Computed values

When trigonal YScInN₃ (#156) (-2.25% biaxial strain in the (10-10) plane, other dimensions held) is calculated with SG4, the calculated bandgap is 1.0 eV.

When TaAu2 (P6/mmm) is calculated with r²SCAN, the calculated bandgap is 0.0 eV.

When monoclinic Zr₃Ti₆CN₂ (#12) (+0.8% biaxial strain in the (001) plane) is calculated with r²SCAN, the calculated bandgap is 0.0 eV.

When monoclinic HgPb₂Sn₃Te₆ (#12) is calculated with DFT-LDA, the calculated bandgap is 0.0 eV.

When hexagonal LaCuO₂ (#194) (+0.5% biaxial strain in the (0001) plane) is calculated with PBE0, the calculated bandgap is 4.6 eV.

When Mg3ZnO4 (P4/nmm) is calculated with DD-RSH-CAM, the calculated bandgap is 6.3 eV.

When orthorhombic InAl₃Sb₄ (#38) is calculated with vdW-DF-cx, the calculated bandgap is 0.8 eV.

When tetragonal RbNa₄CuO₂Se (#123) (on the lattice of KNa4CuO2Se) is calculated with HSE, the calculated bandgap is 2.7 eV.

We ran HSEsol on Be2ZnSe2Te (I-4m2) and found that its calculated bandgap is 2.9 eV.

We ran r²SCAN on orthorhombic CaLuRh₂ (#65) and found that its calculated bandgap is 0.0 eV.

When rhombohedral CdSc₂O (#160) (on the lattice of MgSc2O) is calculated with mBEEF, the calculated bandgap is 0.0 eV.

We ran HSE on 10H-zinc sulfide (-2.4% biaxial strain in the (0001) plane, other dimensions held) and found that its calculated bandgap is 3.6 eV. Experimentally, unstrained ZnS (phase not stated) has a band gap of 3.6 eV (bulk).